- C5N4 [R3c], [1-100]–[11-20] shear strain: +2.25%: r²SCAN+D3(BJ) (remark: doubtful) CBM effective mass 2.13 m_e
- SrMoF6 [Fm-3m]: GGA-PBEsol average volume per atom 20.5 Å3/atom
- SrZrSO6 [P312]: PET-OMat-S (machine-learned potential) average volume per atom 13.5 Å3/atom
- HfMoZr4N6 [Pm], -1.2% uniaxial strain along [001]: r2SCAN meta-GGA N(E) within ~0.4 eV of E_F 0.318 states/eV per atom, elastic strain energy 1.782 meV atom⁻¹, longitudinal stress in uniaxial tension (+) or compression (−) -3.967 GPa
- α-cristobalite GeO2 [P41212]: GGA-PBEsol a-axis length 4.983 Å, c-axis lattice parameter 7.190 Å, calculated density 3.893 g/cc, mean nearest-neighbour (NN) spacing 1.754 Å, shortest O nearest-neighbour distance 1.754 Å, d_max from O to its first coordination shell 1.758 Å; vs measured: a = 4.99, c = 7.06 Å (α-cristobalite type); GeO2 (phase not stated): density = 4.228 g/cm³ (given as specific gravity)
- KNiSbBr2Cl4 [C2]: GGA-PBEsol lowest optical phonon frequency at Γ (imaginary shown as negative) 10.75 1/cm
- CaInNO [Pca21], constrained to the CaGaNO lattice: r2SCAN meta-GGA theoretical direct band gap 1.834 eV
- C10H10Cl2CdN6O2 [P-1]: rVV10 (remark: doubtful: the cell isn't fully relaxed) CBM effective mass 4.14 m_e
- GaBN2 [R3m]: GGA-PBEsol hole eff. mass (directional harmonic avg.) 0.582 m_e, shear modulus (VRH average) 134.3 GPa, VRH Young's modulus 340.8 GPa, C11 386.3 GPa, C12 178.3 GPa
- LiMgAl4 [F-43m]: GGA-PBEsol calculated density 2.092 g/cc, mean nearest-neighbour (NN) spacing 2.845 Å, a-axis length 7.617 Å, average of the 16 shortest interatomic distances from the Li site 3.193 Å
- Ga4N2PAs [P3m1]: HSE06 hybrid DFT theoretical bandgap energy 0.00 eV
- ScPdCu3Ni [R3m], +0.5% (0001) biaxial strain: DFT-LDA theoretical bandgap energy 0.00 eV
- ordered Ba0.75Ca0.25O [Cmmm]: GGA-PBEsol shear modulus (VRH average) 40.84 GPa, VRH Young's modulus 105.2 GPa, Poisson's ratio from the Hill-averaged bulk and shear moduli 0.288, longitudinal sound speed in the polycrystalline material 4.920 km s⁻¹, v_t (polycrystal) 2.686 km s⁻¹
- VRuCoAl [P4mm]: GGA-PBEsol theoretical bandgap energy 0.00 eV
- ordered Mg0.5Zn0.5O [Cm], -0.8% (001) biaxial strain: PBEsol+D3 (remark: doubtful) hole eff. mass (directional harmonic avg.) 0.881 m_e
- Ta2MoPd9 [P4/mmm]: MVS N(E) within ~0.4 eV of E_F 0.662 states/eV per atom, spin polarization near E_F 39.71 %, largest atomic spin magnetic moment 2.716 Bohr magnetons